DFT results

formula & symmetry & case & theory & remark & result & lab value \\
\hline
MgTa2N4 & Cmcm & neutral N vacancy & r²SCAN & - & vacancy-induced Δμ_tot 0.00 μ_B & - \\
RuMgLa2O6 & R-3, no. 148 & - & r²SCAN & - & D_calc 6.77 g/cm3; energy relative to competing phases 7 meV per atom; energy of cohesion 6.16 eV atom⁻¹ & - \\
TmFe4B & P6/mmm & (0001) surface & r²SCAN & - & r2SCAN molecular adsorption energy of H2O -0.80 eV & - \\
LiMgAlSe3 & Cc & - & r²SCAN & - & D_calc 3.36 g/cm3; energy relative to competing phases 14 meV per atom; energy of cohesion 3.73 eV atom⁻¹ & - \\
BaGe(AsO4)2 & C2/m & - & HSE & - & net magnetic moment μ 0.00 Bohr magnetons per atom & - \\
CaNi4B & P6/mmm & - & GGA-PBEsol & - & D_calc 6.57 g/cm3; energy relative to competing phases -7 meV per atom; DOS(E_F) 0.50 per eV per atom & - \\
zinc blende InSb & F-43m, no. 216 & - & GGA-PBEsol & - & D_calc 5.67 g/cm3; energy relative to competing phases -69 meV per atom; DOS(E_F) 0.00 per eV per atom & density 5780 kg/m³ (zincblende, 298 K) \\
Hf3GaN2 & P63/mmc, no. 194 & - & r²SCAN & - & D_calc 12.44 g/cm3; energy relative to competing phases 52 meV per atom; energy of cohesion 6.68 eV atom⁻¹; DOS(E_F) 0.36 per eV per atom & - \\
Ca2Rb3F7 & P42/mnm, no. 136 & - & DD-r²SCANH with spin-orbit coupling & - & calculated energy gap 11.87 eV & - \\
Bi3Ga4As & P-43m, no. 215 & - & r²SCAN+rVV10 & - & shear modulus G 27 GPa; elastic modulus (E) 69 GPa & - \\
CrSrF4 & I4/mcm, no. 140 & - & r²SCAN+U & - & bulk modulus 72 GPa & - \\
ZnK4As2 & R-3m, no. 166 & - & HSE06+D3 & - & net magnetic moment μ 0.00 Bohr magnetons per atom & - \\
KBS2 & R-3c & interstitial Cu & r²SCAN+rVV10 & - & Cu binding energy (one added atom) -1.64 eV; effective volume of one added copper atom -9.4 Å³; change in total magnetization of the cell upon insertion of one Cu atom 1 μ_B & - \\
Sc3Se2S2 & C2/m, no. 12 & - & r²SCAN & - & elongation of the equilibrium crystal shape 1.02; equilibrium morphology flatness 1.19; Wulff area fraction of the main facet family 61 %; area-averaged γ of the equilibrium crystal shape (ECS) 0.509 J/m²; formation energy of a 5-nanometer particle -1.997 eV atom⁻¹; degree of sphericity of the equilibrium crystal habit 0.83 & - \\
double perovskite UZnSr2O6 & - & - & r²SCAN & - & volume 13.8 Å^3/atom & - \\
Al2Ca3O6 & I4/mmm, no. 139 & - & evGW0 from r²SCAN & - & minimum direct band gap (evGW0) 5.83 eV & - \\
BeZnO2 & I-42d, no. 122 & - & a fit to the RPA's screening (on r²SCAN's bands) & - & screening wavenumber 1.49 Å⁻¹ & - \\
Ag32VSc31 & Im-3m, no. 229 & - & r²SCAN & - & bulk modulus 89 GPa & - \\
Al2FeLi3O6 & C2/m, no. 12 & - & r²SCAN & - & bulk modulus 147 GPa & - \\
Pb3Zr5Te(10-12) surface & P63/mcm, no. 193 & - & r²SCAN & - & electron work function 3.65 eV & - \\
BiSr3Br3 & Pm-3m, no. 221 & - & HSE & - & calculated direct gap E_g^dir 2.18 eV; calculated E_gap with SO coupling 1.67 eV & - \\
La2Zn12Al5 & R-3m & - & r²SCAN & - & volume 16.8 Å^3/atom & - \\
vysotskite (PdS) & - & - & RPBE & +1.74 eV and +1.31 eV on other faces & ΔE_C* − ΔE_O* (RPBE) 1.629 eV & - \\
HgPrCsSe3(110) surface & Cmcm, no. 63 & - & r²SCAN+rVV10 & - & surface energy γ 0.48 J/m² & - \\